First-principles data

r2SCAN+DMFT at 600 K with a fixed double counting gives ScTi3Mn8 in Cm a magnetic ions' share of the states at the poorer edge of the gap by DMFT, taken as 0 if there is no gap or a wide band sets it of 0.00 %.
r2SCAN+U+rVV10 gives BiCoGeO5 in P-1 a calculated least direct gap of 2.66 eV.
r2SCAN gives Zr6NS8O33F9 in P1 a formation energy of -2.26 eV/atom.
HSE06 predicts that Li6Ni3Fe5CrO15 in P-1 has a calculated band gap of 2.81 eV.
r2SCAN gives CuIn2GeO6 in Pnma a density of 6.68 g/cm³, an energy above competing phases of 22 meV/atom and a cohesive energy of 4.57 eV/atom.
r2SCAN predicts that Mo3N4 in Cmcm has a magnetic moment of 0.00 μB/atom.
r2SCAN+rVV10 predicts that Y2FeS4 in Cm has a density of 4.06 g/cm³, an energy above competing phases of 75 meV/atom and a cohesive energy of 5.51 eV/atom.
HSE06 gives Cr2Se2S in Pbcn a calculated least direct gap of 0.92 eV.
r2SCAN+U predicts that Ru2VO6 in P2_1/c (remark: the magnetic order is undecided) has a largest atomic moment of 0.88 μB, a magnetisation of 0.12 T, a size of the spin polarisation at Fermi level of 5 % and a lead of parallel spins over the best other order of -36 meV per magnetic atom.
r2SCAN gives ZrTiGe2N5 in R3m a magnetic moment of 0.00 μB/atom.
r2SCAN predicts that PdSnGe in P3m1 has a volume of 21.7 Å³/atom.
r2SCAN+rVV10 gives BiSnGeO5 in I4_1 a density of 8.03 g/cm³, an energy above competing phases of 74 meV/atom and a cohesive energy of 4.71 eV/atom.
the RPA on formation and cohesion (on r2SCAN's orbitals) predicts that Zr5Pt3C in P6_3/mcm has a cohesive energy by the RPA of 6.90 eV per atom.
r2SCAN predicts that Ca5MgFe4(CO2)2(CO3)12 in P-1 has a formation energy of -1.88 eV/atom.
r2SCAN predicts that InTaO in P1 has a magnetic moment of 0.00 μB/atom.
r2SCAN predicts that Sr2CoSe4 in P2_1/c has a volume of 25.2 Å³/atom.
r2SCAN predicts that Na4Li7Cu3SiTe9 in C222_1 has a volume of 24.3 Å³/atom.
r2SCAN+U gives Co2VO5 in Pnnm a bulk modulus of 85 GPa.
r2SCAN+rVV10 predicts that Zn2SnSiN4 in I-4 has a magnetic moment of 0.00 μB/atom.
r2SCAN gives Cu2ZnO4 in P2/c a density of 5.50 g/cm³, an energy above competing phases of 126 meV/atom and a cohesive energy of 3.75 eV/atom.
r2SCAN+rVV10 gives ordered IrAs0.5P1.5 in P2_1 a shear modulus of 136 GPa and a Young's modulus of 333 GPa.
r2SCAN+rVV10 predicts that YAl(BO3)2 in Ibam has a calculated least direct gap of 5.32 eV.
r2SCAN gives W7Si3 in P6_3/mmc a formation energy of 0.13 eV/atom.
r2SCAN gives Cr3Pt4Ga in P4/mmm a bulk modulus of 196 GPa.
r2SCAN gives BaBiCuF7 in P2_1/c a formation energy of -2.83 eV/atom.
r2SCAN+rVV10 predicts that ZnGeSb2 in Pmma has a volume of 28.1 Å³/atom.
r2SCAN gives Li2CuNbS4 in I-4 a calculated band gap of 1.30 eV.
OFR2 gives Fe4Os in Fmmm a volume of 12.1 Å³/atom.
r2SCAN predicts that Zn3AlCrN4 in P2_1/c has a magnetic moment of 0.00 μB/atom.
r2SCAN+U+rVV10 gives CaCu3MnTc3O12 in R-3 a shear modulus of 102 GPa and a Young's modulus of 265 GPa.
r2SCAN predicts that L21 Au2MnIn (remark: the magnetic order is undecided) has a largest atomic moment of 4.26 μB, a magnetisation of 0.69 T, a size of the spin polarisation at Fermi level of 31 % and a lead of parallel spins over the best other order of -1 meV per magnetic atom.
r2SCAN+U predicts that GaTi3O6 in P63/mcm has a largest atomic moment of 0.60 μB, a magnetisation of 0.00 T and a lead of parallel spins over the best other order of -3 meV per magnetic atom.